Calculated properties

According to transition-state theory on ωB97M-V//r2SCAN+rVV10, the reaction O-[C3H9Si]* + HfCp(OMe)3 → O-Hf(C5H5)(OMe)2* + [C3H9Si]OMe (HfCp(OMe)3 = (cyclopentadienyl)trimethoxohafnium) at a full inhibitor layer of (dimethylamino)trimethylsilane (bound by SiMe3(NMe2) + H* → SiC3H9* + C2H7N; 2.8 per nm²) on amorphous SiO2 with 4.1 OH per nm² (1.45 nm² cell, gas at 10 Pa) (remark: not checked against measurements; one patch of a glass that a learned potential made; the slab has a lower form; with estimated vibrations) has a log10 of the net rate per site in s⁻¹ at 150 °C, for this reaction in the absence of competing ones of -14.1, a log10 of the net rate per site in s⁻¹ at 250 °C, for this reaction in the absence of competing ones of -12.8 and a log10 of the net rate per site in s⁻¹ at 350 °C, for this reaction in the absence of competing ones of -11.9.